DFT results

## rutile-type IrO2, r2SCAN-relaxed structure
hybrid DFT (HSE06) results
ρ₀λ product along a (constant mean free path approximation): 10.5 ×10⁻¹⁶ Ω m²
ρ₀λ product along c (constant mean free path approximation): 17.7 ×10⁻¹⁶ Ω m²
ρ·λ (constant-MFP model, with ρ taken as 3/Tr σ): 12.1 ×10⁻¹⁶ Ω m²

## YRhSn (P-62m, #189), r2SCAN-relaxed structure
DFT (r2SCAN) results
ρ₀λ product along a (constant mean free path approximation): 28.0 ×10⁻¹⁶ Ω m²
ρ₀λ product along c (constant mean free path approximation): 13.1 ×10⁻¹⁶ Ω m²
ρ·λ (constant-MFP model, with ρ taken as 3/Tr σ): 20.3 ×10⁻¹⁶ Ω m²